Formula  Space group  Case  Functional  Remark  Result
ZrVTe₄ (zirconium vanadium telluride)  P1̄, #2  -  r2SCAN+rVV10  the magnetic order is undecided  net spin moment 0.25 μ_B/atom
ScGa₂CrSe₆ (scandium gallium chromium selenide)  Cm, #8  -  r2SCAN+rVV10  -  mean atomic volume 23.7 Å^3/atom
Sc₂Ta₂N (scandium tantalum nitride)  C2/m, #12  -  r²SCAN  -  largest atom-resolved magnetic moment 0.69 Bohr magnetons; min(E_non-FM) − EFM -9 meV per magnetic atom
NiIn₄C₂ (nickel indium carbide)  P3̄, #147  -  r²SCAN  -  formation enthalpy -0.03 eV/atom
In₂Ge₂Te₅  P1, #1  -  r2SCAN+rVV10  -  calculated energy band gap 0.86 eV
BiSbCl8  P2  (100) surface  r2SCAN+rVV10  -  ionisation energy 7.75 eV
ScGaHfO₅ (scandium gallium hafnium oxide)  P2/m, #10  -  r²SCAN  -  density 6.09 g/cc; decomposition energy (negative if stable) 28 meV per atom; cohesive energy of the solid 6.68 eV/atom
Y₂IrSe₅ (yttrium iridium selenide)  C2/m, #12  -  r2SCAN+rVV10  -  mean atomic volume 22.7 Å^3/atom
NbSbSe₄  P2/c, #13  -  r2SCAN+rVV10  -  mean atomic volume 25.7 Å^3/atom
AuSb₄P₅  P1̄, #2  -  r2SCAN+rVV10  -  mean atomic volume 24.0 Å^3/atom
InZrRuO₆ (indium zirconium ruthenium oxide)  P312, #149  -  r2SCAN+U  -  net spin moment 0.00 μ_B/atom
SbO(AsO₄)  P2₁2₁2₁, #19  -  r²SCAN  -  density 4.61 g/cc; decomposition energy (negative if stable) -77 meV per atom; cohesive energy of the solid 4.19 eV/atom
Y4Cu3WO12  P21212  -  r2SCAN+U  -  K0 136 GPa
Cu-Al-Sn compound CuAlSn₂  P1̄, #2  -  r²SCAN  -  net spin moment 0.00 μ_B/atom
FeSn₂Ge (iron tin germanide)  P3̄m1, #164  -  r²SCAN  -  formation enthalpy 0.05 eV/atom
Mn2CrS3  C2/c  -  HSE06  -  largest atom-resolved magnetic moment 4.37 Bohr magnetons; μ_0M_s 0.00 T
ZnPdGa2Te5  P21/m  -  r2SCAN+rVV10  -  density 6.15 g/cc; decomposition energy (negative if stable) 24 meV per atom; cohesive energy of the solid 3.16 eV/atom; N(EF) 0.09 per eV per atom
GeRuO₃  Cm, #8  -  r²SCAN  -  net spin moment 0.01 μ_B/atom
Y-Mn-Co-Pb compound Y₁₂MnCo₄Pb  Immm, #71  -  r²SCAN  -  density 5.67 g/cc; decomposition energy (negative if stable) 9 meV per atom; cohesive energy of the solid 4.31 eV/atom; N(EF) 0.57 per eV per atom
Co-Zn compound Co₄Zn  R3̄m, #166  double counting: fixed, bands: pbesol, kelvin: 600  PBEsol+DMFT at 600 K with a fixed double counting  -  smaller of the magnetic-ion shares of the valence and conduction band edge states in DMFT, taken as 0 when no gap exists or a wide band sets it 0.00 %
Cs₃Fe₂Br₉ (cesium iron bromide)  R3̄c, #167  -  HSE06  -  calculated lowest direct bandgap 2.73 eV
Na4Li7Cu3SnTe9  C2221  -  r²SCAN  -  net spin moment 0.00 μ_B/atom
Mg₃TiO₅ (magnesium titanium oxide)  P6₃/mmc, #194  -  r²SCAN  -  mean atomic volume 10.4 Å^3/atom
YAu₂InSe₅ (yttrium gold indium selenide)  P1̄, #2  -  r2SCAN+rVV10  -  density 6.66 g/cc; decomposition energy (negative if stable) 37 meV per atom; cohesive energy of the solid 3.93 eV/atom